DFT results

Calculations on CoFeB₂ (P2₁/m) (ε_[010] = -0.75%, uniaxial) with GGA-PBE yield a calculated band gap Eg of 0.00 eV.

Calculations on ScCu3In2O6 (C2/m) (-2.25% uniaxial strain along [100]) with MACE-MPA-0 (machine-learned potential) yield a volume per atom of 13.9 Å3/atom.